When the (100) facet of Cs₂GeF₂Cl₄ (space group I4/mmm, no. 139) (t_film = 14.0 Å) is calculated with r2SCAN meta-GGA, the electron affinity is 3.40 eV.

We ran r2SCAN meta-GGA on HfMo₂Ga₂ (space group P4/mbm, no. 127) and found that its formation energy is -0.29 eV/atom.

We ran r2SCAN meta-GGA on the (001) facet of CoPd₂ (space group Immm, no. 71) (t_film = 4.0 Å) and found that its surface energy is 1.76 J/m2.

We ran HSE06 hybrid DFT on a neutral Ga vacancy in Sr2AgGa (space group P21/m) (32-atom cell, from the pure elements) (remark: doubtful: it includes the strain energy of another functional's geometry) and found that its formation energy is 1.02 eV.

We ran HSE06 hybrid DFT on a neutral Al-on-Li antisite in LiAl5O8 (space group P4332) (56-atom cell, from the pure elements) (remark: doubtful: it includes the strain energy of another functional's geometry) and found that its formation energy is 7.30 eV.

We ran HISS on the (11-20) surface of SrMnF6 (space group R-3m) (10.7 Å film) and found that its largest spin moment on one atom is 2.668 μB.

When a neutral La vacancy in LaBiO₃ (space group P2₁/c, no. 14) (40-atom simulation cell) is calculated with DFT-LDA, the net spin moment of the cell is 1 μB and the largest spin moment on one atom is 0.213 μB.

When a neutral Ga vacancy (site 5 of 6) in InGa₆As₅Sb₂ (space group Imm2, no. 44) (28-atom cell, μi = μi(pure element)) is calculated with HSE06 hybrid DFT (remark: doubtful: it includes the strain energy of another functional's geometry), the formation energy is 2.32 eV.